crystal, case, theory, remark, "Ni 2p3/2 binding energy (referenced to the Fermi level, calibrated to one measured line) [eV]"
"bare (010) surface of NiSi (space group Pnma, b < a and b < c)", "surface Ni atom (bonded to 4 Si, and to C of the adsorbate; 0.2 Å above the adsorbate-free surface's top heavy atom) beside intact adsorbed Cr(CO)6, surface coverage 0.89 nm⁻²", RPBE ΔSCF on r²SCAN+rVV10 geometries, "its lab check passed, but had no case like this; the thin slab distorts; the surface is metastable, as it has a lower form; its calibration, in a metal, may not carry over; at best metastable, as a reacted form is lower", 852.97